First-principles data

a collision-limit estimate on CCSD(T)//PBE0-D3(BJ) gives the gas-phase reaction AsH3 → AsH2 + H (remark: not checked against measurements) a log10(k∞,max/s⁻¹) at 200 °C of -17.4, a log10(k∞,max/s⁻¹) at 300 °C of -11.4 and a log10(k∞,max/s⁻¹) at 400 °C of -7.2. ωB97M-V//PBE0-D3(BJ) predicts that the gas-phase reaction ZrCl3(O2CH) → ZrHCl3 + CO2 (remark: not checked against measurements; the saddle lies below the separated products) has an enthalpy of activation, ΔH‡, at T = 298 K for one step of 173.6 kJ/mol, a Gibbs free energy of activation at 298 K and 1 bar (one step) of 174 kJ/mol, a Gibbs free energy of activation at 500 K and 1 bar (one step) of 175 kJ/mol and a Gibbs free energy of activation at 700 K and 1 bar (one step) of 175 kJ/mol. r²SCAN-D4//ωB97X-D3(BJ) predicts that the gas-phase dissociative ionization e⁻ + SnH2(OMe)2 → SnH2(OMe) + OCH3⁺ (rearranged) + 2 e⁻ (remark: not checked against measurements) has an Eth (thermochemical, 0 K) of 10.51 eV. PBEsol on HSE06 geometries gives substitutional Cr on the Si site in beta-Si3N4 [P6_3/m, no. 176] (charge -1, spin 3/2, about Cs symmetry, nucleus: Si with 4 N at 1.68 to 1.76 Å, 3.0 Å from the atom with the most spin, mean of 2 alike) (remark: the isotropic part lacks core polarization) a ²⁹Si isotropic hf coupling (Axx + Ayy + Azz)/3 of -6.79 MHz and a silicon-29 dipolar hyperfine coupling constant (A∥ − A_iso)/2 of -0.75 MHz.